Calculated properties

| compound | symmetry | theory | electron effective mass [m_e] |
|---|---|---|---|
| Fr4VS4 | P42/nmc | r2SCAN+rVV10 | 3.40 |
| ZrAgRbCl6 | P-31c | r2SCAN+rVV10 | 6.10 |
| NpPtPbO6 | P-31c | r2SCAN | 11.00 |
| Sr2Ba2As2O | I4/mmm | r2SCAN+rVV10 | 0.27 |
| TaCrRa2O6 | Fm-3m | r2SCAN+U | 0.82 |
| NbLi4KO5 | P-1 | r2SCAN | 6.20 |
| Tl2ReI2Cl4 | C2/m | r2SCAN+rVV10 | 6.00 |
| Ba3GaSe4Cl | Pnma | r2SCAN+rVV10 | 0.78 |
| AlInFeF6 | C2 | r2SCAN+U | 1.80 |
| RbBr·H2O | Pmma | r2SCAN+rVV10 | 0.45 |
| Al2GaLi3O6 | C2/m | r2SCAN | 0.55 |
| BiBa4SbO | Cmcm | r2SCAN+rVV10 | 0.24 |